DFT results

1. Ag7Cd (Fm-3m, No. 225), lattice fixed to that of Ag7In: HSE06 (remark: doubtful) Voigt–Reuss–Hill shear modulus 11.29 GPa, E_VRH 32.37 GPa, single-crystal elastic constant C11 84.59 GPa, single-crystal elastic constant C44 27.18 GPa, Voigt-Reuss-Hill Poisson ratio ν_VRH 0.434, polycrystalline longitudinal sound velocity 3.118 km s⁻¹
2. CrWRh10 (Cm, No. 8): PET-OMat-S (machine-learned potential) Voigt–Reuss–Hill shear modulus 112.6 GPa, E_VRH 293.8 GPa, Voigt-Reuss-Hill Poisson ratio ν_VRH 0.304, polycrystalline longitudinal sound velocity 5.665 km s⁻¹, shear sound speed (polycrystalline) 3.003 km s⁻¹, θD from the mean sound velocity 414.4 K
3. In4AlP3Sb2 (Imm2): MACE-MPA-0 (machine-learned potential) Voigt–Reuss–Hill shear modulus 23.63 GPa, E_VRH 62.41 GPa, Voigt-Reuss-Hill Poisson ratio ν_VRH 0.321, empirically estimated Vickers hardness 3.568 GPa, polycrystalline longitudinal sound velocity 4.336 km s⁻¹, shear sound speed (polycrystalline) 2.229 km s⁻¹
4. Cd3Al2Se6 (R3, No. 146): MACE-MPA-0 (machine-learned potential) Voigt–Reuss–Hill shear modulus 14.38 GPa, E_VRH 37.33 GPa, single-crystal elastic constant C11 46.93 GPa, single-crystal elastic constant C12 20.77 GPa, single-crystal elastic constant C13 19.24 GPa, single-crystal elastic constant C33 67.77 GPa
5. Ta5Al (Cmmm, No. 65): MACE-MPA-0 (machine-learned potential) Voigt–Reuss–Hill shear modulus 51.14 GPa, E_VRH 140.5 GPa, Voigt-Reuss-Hill Poisson ratio ν_VRH 0.374, polycrystalline longitudinal sound velocity 4.175 km s⁻¹, shear sound speed (polycrystalline) 1.874 km s⁻¹, θD from the mean sound velocity 241.4 K
6. KBiSTe (R3m): PBEsol Voigt–Reuss–Hill shear modulus 18.69 GPa, E_VRH 47.20 GPa, single-crystal elastic constant C11 64.12 GPa, single-crystal elastic constant C12 19.49 GPa, single-crystal elastic constant C13 20.98 GPa
7. Ag2NiAu9 (C2/m, No. 12): EAM (force field) Voigt–Reuss–Hill shear modulus 33.29 GPa, E_VRH 93.40 GPa, Voigt-Reuss-Hill Poisson ratio ν_VRH 0.403, polycrystalline longitudinal sound velocity 3.441 km s⁻¹, shear sound speed (polycrystalline) 1.389 km s⁻¹, θD from the mean sound velocity 184.3 K
8. Ti4CdSb (P-6m2): SevenNet-l3i5 (machine-learned potential) Voigt–Reuss–Hill shear modulus 27.53 GPa, E_VRH 76.75 GPa, single-crystal elastic constant C11 168.9 GPa, single-crystal elastic constant C12 127.9 GPa, single-crystal elastic constant C13 62.52 GPa, single-crystal elastic constant C33 243.0 GPa
9. Cu2HgSiS2Te2 (Fmm2, No. 42): PET-OMAD-S (machine-learned potential) Voigt–Reuss–Hill shear modulus 20.78 GPa, E_VRH 55.87 GPa, Voigt-Reuss-Hill Poisson ratio ν_VRH 0.344, polycrystalline longitudinal sound velocity 3.787 km s⁻¹, shear sound speed (polycrystalline) 1.845 km s⁻¹, θD from the mean sound velocity 217.1 K
10. Ag3Cd2SbO6 (C2/m, No. 12), lattice fixed to that of Ag3Cd2BiO6: PBEsol Voigt–Reuss–Hill shear modulus 28.62 GPa, E_VRH 77.49 GPa, Voigt-Reuss-Hill Poisson ratio ν_VRH 0.354, polycrystalline longitudinal sound velocity 4.305 km s⁻¹, shear sound speed (polycrystalline) 2.047 km s⁻¹, θD from the mean sound velocity 274.8 K
11. Cu2ZnGeSe4 (Ama2): PET-MAD-S 1.6 (machine-learned potential) Voigt–Reuss–Hill shear modulus 27.20 GPa, E_VRH 71.27 GPa, maximum phonon frequency at Γ (simulation cell) 259.1 cm⁻¹, energy difference ΔE with respect to the I-42m ordered configuration 1.941 meV/atom, Voigt-Reuss-Hill Poisson ratio ν_VRH 0.310, polycrystalline longitudinal sound velocity 4.231 km s⁻¹
12. Xe (xenon) (Fm-3m, No. 225): rVV10 Voigt–Reuss–Hill shear modulus 3.07 GPa, E_VRH 7.86 GPa, single-crystal elastic constant C11 8.24 GPa, single-crystal elastic constant C12 4.83 GPa, single-crystal elastic constant C44 4.54 GPa